According to r2SCAN+U, Ba4FeTaO8 [Cmmm] has a Ta a-axis RMS displacement at 298 K of 0.057 Å, a root-mean-square displacement of tantalum atoms along b at 298 K of 0.063 Å, an rms vibrational amplitude of tantalum in the c direction at 298 K of 0.057 Å, an O a-axis RMS displacement at 298 K of 0.092 Å, a root-mean-square displacement of oxygen atoms along b at 298 K of 0.086 Å and an rms vibrational amplitude of oxygen in the c direction at 298 K of 0.092 Å. According to DFT (r2SCAN), CrB [Cmcm] has a Cr a-axis RMS displacement at 298 K of 0.047 Å, a root-mean-square displacement of chromium atoms along b at 298 K of 0.046 Å, an rms vibrational amplitude of chromium in the c direction at 298 K of 0.051 Å, a B a-axis RMS displacement at 298 K of 0.059 Å, a root-mean-square displacement of boron atoms along b at 298 K of 0.062 Å and an rms vibrational amplitude of boron in the c direction at 298 K of 0.054 Å. At the DFT (r2SCAN) level, ZnNaPO₄ [P2₁/c] shows a Na a-axis RMS displacement at 298 K of 0.130 Å, a root-mean-square displacement of sodium atoms along b at 298 K of 0.139 Å, an rms vibrational amplitude of sodium in the c direction at 298 K of 0.118 Å, a Zn a-axis RMS displacement at 298 K of 0.106 Å, a root-mean-square displacement of zinc atoms along b at 298 K of 0.101 Å and an rms vibrational amplitude of zinc in the c direction at 298 K of 0.099 Å. At the DFT (r2SCAN) level, Al₃SnB₄O₁₂ [R32] shows an rms vibrational amplitude of oxygen in the c direction at 298 K of 0.078 Å and an rms thermal displacement of O atoms normal to the c axis at 298 K of 0.068 Å. According to DFT (r2SCAN), Sr₂CN₂Cl₂ [C2/m] has a N a-axis RMS displacement at 298 K of 0.094 Å, a root-mean-square displacement of nitrogen atoms along b at 298 K of 0.119 Å, an rms vibrational amplitude of nitrogen in the c direction at 298 K of 0.116 Å, a Cl a-axis RMS displacement at 298 K of 0.109 Å, a root-mean-square displacement of chlorine atoms along b at 298 K of 0.134 Å and an rms vibrational amplitude of chlorine in the c direction at 298 K of 0.118 Å. At the r2SCAN+rVV10 level, ordered SrSe₀.₂S₀.₈ [C2/m] shows a S a-axis RMS displacement at 298 K of 0.092 Å, a root-mean-square displacement of sulfur atoms along b at 298 K of 0.092 Å and an rms vibrational amplitude of sulfur in the c direction at 298 K of 0.092 Å. At the DFT (r2SCAN) level, BaAu2P4 [Fddd] shows a P a-axis RMS displacement at 298 K of 0.106 Å, a root-mean-square displacement of phosphorus atoms along b at 298 K of 0.112 Å and an rms vibrational amplitude of phosphorus in the c direction at 298 K of 0.124 Å. According to DFT (r2SCAN), ordered Cs₀.₅Rb₁.₅MgPb [Pm] has a Cs a-axis RMS displacement at 298 K of 0.225 Å, a root-mean-square displacement of cesium atoms along b at 298 K of 0.204 Å, an rms vibrational amplitude of cesium in the c direction at 298 K of 0.214 Å, a Rb a-axis RMS displacement at 298 K of 0.234 Å, a root-mean-square displacement of rubidium atoms along b at 298 K of 0.214 Å and an rms vibrational amplitude of rubidium in the c direction at 298 K of 0.235 Å. According to DFT (r2SCAN), AgCrSnSe2S2 [Imm2] has a Sn a-axis RMS displacement at 298 K of 0.106 Å, a root-mean-square displacement of tin atoms along b at 298 K of 0.091 Å, an rms vibrational amplitude of tin in the c direction at 298 K of 0.093 Å, a Se a-axis RMS displacement at 298 K of 0.093 Å, a root-mean-square displacement of selenium atoms along b at 298 K of 0.094 Å and an rms vibrational amplitude of selenium in the c direction at 298 K of 0.092 Å. According to DFT (r2SCAN), huntite (CaMg₃C₄O₁₂) has an rms vibrational amplitude of oxygen in the c direction at 298 K of 0.118 Å and an rms thermal displacement of O atoms normal to the c axis at 298 K of 0.094 Å. According to DFT (r2SCAN), Ti₂O₉P₂ [C2/m] has an O a-axis RMS displacement at 298 K of 0.086 Å, a root-mean-square displacement of oxygen atoms along b at 298 K of 0.090 Å and an rms vibrational amplitude of oxygen in the c direction at 298 K of 0.084 Å. According to DFT (r2SCAN), InSbO₄ [P2₁/c] has an O a-axis RMS displacement at 298 K of 0.077 Å, a root-mean-square displacement of oxygen atoms along b at 298 K of 0.083 Å and an rms vibrational amplitude of oxygen in the c direction at 298 K of 0.078 Å. At the r2SCAN+rVV10 level, CdAg₂GeTe₄ [I4̄] shows an rms vibrational amplitude of silver in the c direction at 298 K of 0.184 Å, an rms thermal displacement of Ag atoms normal to the c axis at 298 K of 0.194 Å, an rms vibrational amplitude of cadmium in the c direction at 298 K of 0.159 Å, an rms thermal displacement of Cd atoms normal to the c axis at 298 K of 0.170 Å, an rms vibrational amplitude of germanium in the c direction at 298 K of 0.118 Å and an rms thermal displacement of Ge atoms normal to the c axis at 298 K of 0.122 Å. At the DFT (r2SCAN) level, SrTl₂O₄ [Pnma] shows a Tl a-axis RMS displacement at 298 K of 0.081 Å, a root-mean-square displacement of thallium atoms along b at 298 K of 0.076 Å, an rms vibrational amplitude of thallium in the c direction at 298 K of 0.075 Å, a Sr a-axis RMS displacement at 298 K of 0.088 Å, a root-mean-square displacement of strontium atoms along b at 298 K of 0.079 Å and an rms vibrational amplitude of strontium in the c direction at 298 K of 0.086 Å. At the r2SCAN+U level, V₃SnO₈ [P1] shows a Sn a-axis RMS displacement at 298 K of 0.057 Å, a root-mean-square displacement of tin atoms along b at 298 K of 0.055 Å, an rms vibrational amplitude of tin in the c direction at 298 K of 0.057 Å, a V a-axis RMS displacement at 298 K of 0.059 Å, a root-mean-square displacement of vanadium atoms along b at 298 K of 0.055 Å and an rms vibrational amplitude of vanadium in the c direction at 298 K of 0.059 Å. At the DFT (r2SCAN) level, PdNdKO₃ [C2/m] shows a Pd a-axis RMS displacement at 298 K of 0.062 Å, a root-mean-square displacement of palladium atoms along b at 298 K of 0.056 Å, an rms vibrational amplitude of palladium in the c direction at 298 K of 0.084 Å, an O a-axis RMS displacement at 298 K of 0.084 Å, a root-mean-square displacement of oxygen atoms along b at 298 K of 0.080 Å and an rms vibrational amplitude of oxygen in the c direction at 298 K of 0.109 Å. According to r2SCAN+U, CrSmTeO₆ [P3̄1c] has an rms vibrational amplitude of samarium in the c direction at 298 K of 0.061 Å, an rms thermal displacement of Sm atoms normal to the c axis at 298 K of 0.075 Å, an rms vibrational amplitude of chromium in the c direction at 298 K of 0.069 Å, an rms thermal displacement of Cr atoms normal to the c axis at 298 K of 0.056 Å, an rms vibrational amplitude of tellurium in the c direction at 298 K of 0.061 Å and an rms thermal displacement of Te atoms normal to the c axis at 298 K of 0.053 Å. At the DFT (r2SCAN) level, SnCuTi [P6₃mc] shows an rms vibrational amplitude of titanium in the c direction at 298 K of 0.080 Å, an rms thermal displacement of Ti atoms normal to the c axis at 298 K of 0.078 Å, an rms vibrational amplitude of copper in the c direction at 298 K of 0.132 Å, an rms thermal displacement of Cu atoms normal to the c axis at 298 K of 0.085 Å, an rms vibrational amplitude of tin in the c direction at 298 K of 0.091 Å and an rms thermal displacement of Sn atoms normal to the c axis at 298 K of 0.074 Å. At the r2SCAN+rVV10 level, ZnBiO₂F [P4mm] shows an rms vibrational amplitude of bismuth in the c direction at 298 K of 0.092 Å, an rms thermal displacement of Bi atoms normal to the c axis at 298 K of 0.084 Å, an rms vibrational amplitude of zinc in the c direction at 298 K of 0.093 Å, an rms thermal displacement of Zn atoms normal to the c axis at 298 K of 0.087 Å, an rms vibrational amplitude of oxygen in the c direction at 298 K of 0.115 Å and an rms thermal displacement of O atoms normal to the c axis at 298 K of 0.085 Å. According to DFT (r2SCAN), LiInW2O8 [C2/c] has a W a-axis RMS displacement at 298 K of 0.071 Å, a root-mean-square displacement of tungsten atoms along b at 298 K of 0.070 Å, an rms vibrational amplitude of tungsten in the c direction at 298 K of 0.061 Å, an O a-axis RMS displacement at 298 K of 0.084 Å, a root-mean-square displacement of oxygen atoms along b at 298 K of 0.090 Å and an rms vibrational amplitude of oxygen in the c direction at 298 K of 0.084 Å. At the DFT (r2SCAN) level, scheelite VErO₄ shows an rms vibrational amplitude of erbium in the c direction at 298 K of 0.062 Å, an rms thermal displacement of Er atoms normal to the c axis at 298 K of 0.065 Å, an rms vibrational amplitude of vanadium in the c direction at 298 K of 0.069 Å, an rms thermal displacement of V atoms normal to the c axis at 298 K of 0.058 Å, an rms vibrational amplitude of oxygen in the c direction at 298 K of 0.081 Å and an rms thermal displacement of O atoms normal to the c axis at 298 K of 0.081 Å. At the DFT (r2SCAN) level, MgB4O7 [Cmcm] shows a Mg a-axis RMS displacement at 298 K of 0.067 Å, a root-mean-square displacement of magnesium atoms along b at 298 K of 0.069 Å, an rms vibrational amplitude of magnesium in the c direction at 298 K of 0.064 Å, a B a-axis RMS displacement at 298 K of 0.058 Å, a root-mean-square displacement of boron atoms along b at 298 K of 0.058 Å and an rms vibrational amplitude of boron in the c direction at 298 K of 0.057 Å. According to DFT (r2SCAN), Cu₃Ba₂O₄F₂ [I4/mmm] has an rms vibrational amplitude of fluorine in the c direction at 298 K of 0.148 Å and an rms thermal displacement of F atoms normal to the c axis at 298 K of 0.147 Å. According to DFT (r2SCAN), Al₃Fe₄Si [P4/mmm] has an rms vibrational amplitude of iron in the c direction at 298 K of 0.064 Å, an rms thermal displacement of Fe atoms normal to the c axis at 298 K of 0.070 Å, an rms vibrational amplitude of aluminum in the c direction at 298 K of 0.074 Å, an rms thermal displacement of Al atoms normal to the c axis at 298 K of 0.066 Å, an rms vibrational amplitude of silicon in the c direction at 298 K of 0.065 Å and an rms thermal displacement of Si atoms normal to the c axis at 298 K of 0.060 Å.